Compound; Space group; Case; Functional; Remark; Result
(100)-oriented Mg4Zr5 surface; I4/mmm; slab thickness = 9.4 Å; r²SCAN; -; density of electronic states g(E) within roughly 0.2 eV on either side of the Fermi level 1.082 states/eV per atom
MgCd2Sn2Se5; R3m; -; v2-sregTM; -; density of electronic states g(E) within roughly 0.2 eV on either side of the Fermi level 0.034 states/eV per atom
(100)-oriented Co2Ga2Sr surface; I4/mmm; slab thickness = 8.3 Å; HSE; doubtful: the run may have ended in a false, metastable or unconverged electronic or spin state; "density of electronic states g(E) within roughly 0.2 eV on either side of the Fermi level 0.207 states/eV per atom; spin polarization near E_F 71.52 %"
(10-11)-oriented Ir2PdY4 surface; R-3m; slab thickness = 8.2 Å; HSE; -; density of electronic states g(E) within roughly 0.2 eV on either side of the Fermi level 0.608 states/eV per atom
AlCaCu; I4/mmm; -; r²SCAN; -; density of electronic states g(E) within roughly 0.2 eV on either side of the Fermi level 0.324 states/eV per atom
(10-10)-oriented AgAu2RhSc4 surface; R-3m; slab thickness = 6.8 Å; GGA-PBEsol; -; density of electronic states g(E) within roughly 0.2 eV on either side of the Fermi level 0.832 states/eV per atom
MoSi2 (molybdenum disilicide); -; (101) film, roughly 12 Å in thickness, outermost Si sites occupied by As; PBEsol+SOC; -; density of electronic states g(E) within roughly 0.2 eV on either side of the Fermi level 0.223 states/eV per atom
Rh4Ni3Ge; I4/mmm; -; GGA-PBEsol; -; "density of electronic states g(E) within roughly 0.2 eV on either side of the Fermi level 1.367 states/eV per atom; spin polarization near E_F -4.78 %; G_Hill 88.78 GPa; isotropic Young's modulus in the Voigt–Reuss–Hill (VRH) scheme 237.5 GPa; elastic stiffness constant C11 342.5 GPa; elastic stiffness constant C12 156.8 GPa"
(110)-oriented CrMnTiV surface; F-43m; slab thickness = 8.2 Å; GGA-PBEsol; -; density of electronic states g(E) within roughly 0.2 eV on either side of the Fermi level 1.292 states/eV per atom
TaCo2NiSi5; -; (11-20) film, about 8 Å thick (on the ordered crystal's own axes); N12; -; density of electronic states g(E) within roughly 0.2 eV on either side of the Fermi level 0.515 states/eV per atom
(110)-oriented Al5CuIrNi3 surface; P4mm; slab thickness = 4.1 Å; GGA-PBEsol; -; density of electronic states g(E) within roughly 0.2 eV on either side of the Fermi level 0.565 states/eV per atom
(110)-oriented AlPdZr2 surface; P4/mmm; slab thickness = 10.6 Å; HSE12s; -; density of electronic states g(E) within roughly 0.2 eV on either side of the Fermi level 0.552 states/eV per atom